Simulation summary

Crystal, System, Theory, Remark, Result
the reaction MoOBr* → MoO* + Br* on Mo/N-terminated β-Mo2N(001), -, optB88-vdW//rev-vdW-DF2, the same calculation in rev-vdW-DF2 missed its lab check; the saddle has no imaginary mode on a rigid slab, activation energy (E_a) relative to the adsorbed reactant state 0.73 eV
surface reaction Al(N(CH₃)₂)Cl(ads) → Al(N(CH₃)₂)(ads) + Cl(ads) on Al₃Sc(111) with Al/Sc termination, -, r2SCAN+rVV10//rev-vdW-DF2, the same calculation in rev-vdW-DF2 missed its lab check, activation energy (E_a) relative to the adsorbed reactant state 0.49 eV
reaction Mo(cyclo[CCHCHCHCH])(Cp)* → Mo(Cp)* + cyclo[CCHCHCHCH]* on Si-terminated tetragonal MoSi2(112), -, RPBE//rev-vdW-DF2, -, activation energy (E_a) relative to the adsorbed reactant state 0.21 eV
SiH₂F₂* → SiHF₂* + H* on Mo(111), -, optB88-vdW//rev-vdW-DF2, the same calculation in rev-vdW-DF2 missed its lab check; it probably has a faster way to split, activation energy (E_a) relative to the adsorbed reactant state 0.07 eV; transition-state energy relative to the gas-phase reactant -1.34 eV
*Ta(NH)Cl₅ → *Ta(HCl)NCl₄ on ε-TaN(101̄1) (N-terminated), -, r2SCAN+rVV10//rev-vdW-DF2, "the same calculation in rev-vdW-DF2 missed its lab check; the path may rise further; only an estimate, as no saddle converged; the top lies below the separated reactants or products", activation energy (E_a) relative to the adsorbed reactant state 0.64 eV
HCN* → CH* + N* on Co(0001), -, rev-vdW-DF2, this method missed its lab check, activation energy (E_a) relative to the adsorbed reactant state 1.21 eV; transition-state energy relative to the gas-phase reactant -0.70 eV
elementary step CCCCC* + * → CCC* + C2* on Ir(111), -, rev-vdW-DF2, this method missed its lab check, activation energy (E_a) relative to the adsorbed reactant state 1.69 eV
CH₂C(OH)CHCO* → CH₂C(O)CHCO* + H* on Ru(0001), -, RPBE//rev-vdW-DF2, -, activation energy (E_a) relative to the adsorbed reactant state 0.50 eV; transition-state energy relative to the gas-phase reactant -1.24 eV
CH₂CH(ads) → CH₂C(ads) + H(ads) on Si-terminated Mo₅Si₃(110), -, RPBE//rev-vdW-DF2, "the barrier may be too low, as DFT didn't follow the whole path", activation energy (E_a) relative to the adsorbed reactant state 0.87 eV
the reaction CH2CCH* → CH2C* + CH* on Si/Ti-terminated C54-TiSi2(131) (axes a < b < c), -, r2SCAN+rVV10//rev-vdW-DF2, the same calculation in rev-vdW-DF2 missed its lab check; a much lower path may exist, activation energy (E_a) relative to the adsorbed reactant state 1.25 eV
CH₃OH(ads) → CH₃O(ads) + H(ads) on Rh(111) at a CO precoverage of 9.9 nm⁻², A = 1.01 nm², optB88-vdW//rev-vdW-DF2, "the same calculation in rev-vdW-DF2 missed its lab check on clean surfaces' barriers; the barrier may be too high, as the path starts above the reactants' lowest state", "activation energy (E_a) relative to the adsorbed reactant state 1.35 eV; reverse E_a relative to isolated adsorbed products 0.93 eV; transition-state energy relative to the gas-phase reactant 0.57 eV; change in transition-state energy from the clean surface, with both energies relative to the gas 0.42 eV"
elementary step Al(CH₃CH(CH₃)O)Cl₂* → Cl* + Al(CH₃CH(CH₃)O)Cl* on the Al termination of Al₃Ti(110), -, r2SCAN+rVV10//rev-vdW-DF2, the same calculation in rev-vdW-DF2 missed its lab check; the top lies below the separated reactants or products, activation energy (E_a) relative to the adsorbed reactant state 0.31 eV; transition-state energy relative to the gas-phase reactant -2.51 eV
CH₃NH₂(ads) → CH₂NH₂(ads) + H(ads) on Si-terminated Mo₃Si(110), -, r2SCAN+rVV10//rev-vdW-DF2, the same calculation in rev-vdW-DF2 missed its lab check, activation energy (E_a) relative to the adsorbed reactant state 1.55 eV; transition-state energy relative to the gas-phase reactant 0.18 eV
the reaction Al(dmap)Cl* → AlCl* + dmap* on Al-terminated θ-CuAl2(001), dmap: 1-dimethylamino-2-propoxide, r2SCAN+rVV10//rev-vdW-DF2, the same calculation in rev-vdW-DF2 missed its lab check; DFT didn't follow the whole path, activation energy (E_a) relative to the adsorbed reactant state 1.16 eV
the reaction Si2H6* → 2 SiH3* on Si-terminated NiSi2(111) precovered with 3.3 acac per nm², "1.54 nm² cell, acac: acetylacetonate", r2SCAN+rVV10//rev-vdW-DF2, the same calculation in rev-vdW-DF2 missed its lab check on clean surfaces' barriers, activation energy (E_a) relative to the adsorbed reactant state 1.39 eV; reverse E_a relative to isolated adsorbed products 2.22 eV; transition-state energy relative to the gas-phase reactant 1.10 eV
reaction Co(EtCp)2* → Co(EtCp)* + (EtCp)* on Al/Co-terminated CoAl(110), -, rev-vdW-DF2, this method missed its lab check; DFT didn't follow the whole path, activation energy (E_a) relative to the adsorbed reactant state 1.16 eV; transition-state energy relative to the gas-phase reactant -0.57 eV